{"compound": "CuEuIn₄", "space_group": "Cmcm", "method": "r²SCAN", "formation energy [eV/atom]": -0.37}
{"compound": "AlNaO₆Pt₂", "space_group": "Cmcm", "method": "r2SCAN+rVV10", "net spin moment [Bohr magnetons per atom]": 0.00}
{"compound": "AgF₆Rh", "space_group": "R-3", "method": "r2SCAN+rVV10", "remark": "the magnetic order is undecided", "net spin moment [Bohr magnetons per atom]": 0.25}
{"compound": "Rb2BiCuCl6", "space_group": "Fm-3m", "method": "HSEsol", "formation energy [eV/atom]": -1.41}
{"compound": "Co₂NiO₅Ti", "space_group": "P1", "method": "r2SCAN+U", "net spin moment [Bohr magnetons per atom]": 0.67}
{"compound": "Li5MnO6", "space_group": "P-3", "method": "r2SCAN+U", "formation energy [eV/atom]": -1.69}
{"compound": "AuLaSb", "space_group": "P6₃/mmc", "method": "r2SCAN+rVV10", "formation energy [eV/atom]": -1.11}
{"compound": "SrTl", "space_group": "Pm-3m", "method": "r²SCAN", "net spin moment [Bohr magnetons per atom]": 0.00}
{"compound": "ordered NaBeAs₀.₅P₀.₅", "space_group": "P4mm", "method": "r2SCAN, on the structure from HSEsol", "r2SCAN electronic dielectric constant ε∞": 6.96}
{"compound": "SrFeAsF", "space_group": "P4/nmm", "method": "r²SCAN", "density [g/cm³]": 5.37, "decomposition energy (negative if stable) [meV/atom]": -41, "cohesive energy (E_coh) [eV/atom]": 4.59}
{"compound": "SbBr₃ (antimony tribromide)", "space_group": "R-3", "system": "spin polarization neglected", "method": "r2SCAN+rVV10", "calculated energy band gap [eV]": 2.82}
{"compound": "Eu₂Hf₂O₇ (europium hafnate)", "space_group": "P-4m2", "method": "the free ion's multiplets", "300 K effective moment of the f-block ion in the free-ion limit [Bohr magnetons]": 3.1}